Simulation summary

Compound & Symmetry & Theory & Remark & Effective mass of electrons [m0] \\
\hline
monoclinic BeCd$_3$SeTe$_3$ & Cm & vdW-DF3-opt1 & - & 0.10 \\
trigonal ordered Mg$_{0.25}$Zn$_{0.75}$S$_{0.75}$Te$_{0.25}$ & P3m1 & r2SCAN+D4 & - & 0.19 \\
Hg2Ge2P3Sb & C2 & HISS+SOC & - & 0.06 \\
trigonal PbAl$_2$ZrO$_6$ & P$\bar{3}$m1 & PBEsol & - & 1.42 \\
orthorhombic K$_2$NaIBr$_2$ & Immm & r2SCAN & - & 0.36 \\
cubic Mg$_6$ZrS$_8$ & Fm$\bar{3}$m & PBEsol & - & 0.79 \\
Cl6CsIrNaRb & F-43m & WC & - & 0.65 \\
cubic Ca$_6$Si$_2$O & Fm$\bar{3}$m & vdW-DF-cx & doubtful: the gap is so narrow that the bands may be inverted & 0.08 \\
monoclinic B$_2$Al$_2$PAs$_3$ & Cm & LDA & doubtful & 0.26 \\
trigonal AgSnGaF$_6$ & P3 & rVV10 & - & 1.34 \\
rhombohedral Mg$_2$LaTaO$_6$ & R$\bar{3}$ & r2SCAN & doubtful & 1.26 \\
rhombohedral BeHgMg$_2$Se$_4$ & R3m & r2SCAN & - & 0.16 \\
orthorhombic ordered Mg$_{0.2}$Cd$_{0.4}$Zn$_{0.4}$Se & Imm2 & r2SCAN & - & 0.13 \\
rhombohedral Ba$_3$La$_4$O$_9$ & R3 & r2SCAN+D3(BJ) & - & 0.65 \\
BeZnGe2P2As2 & P1 & PBEsol & doubtful & 0.41 \\
Ga5Al3P8 & P3m1 & EV93 & doubtful & 0.37 \\
Cs2LiSb & F-43m & PBEsol & - & 0.16 \\
rhombohedral RbLaO$_2$ & R$\bar{3}$m & optB88-vdW & - & 0.68 \\
monoclinic GaClBrI & P2$_1$/m & r2SCAN+D3(BJ) & - & 0.58 \\
monoclinic Rb$_2$CaCd$_2$Te$_4$ & C2/m & HSE06 & - & 0.23 \\
Cd3Hg2Zn3S8 & P3m1 & optB88-vdW & - & 0.09 \\
tetragonal AuAsO$_4$ & I$\bar{4}$ & HSE06 & - & 2.18 \\
monoclinic Sc$_2$InYN$_4$ & Cm & mBEEF & - & 0.45 \\
LiAgMgSiSe3Te & P1 & HISS+SOC & - & 0.24 \\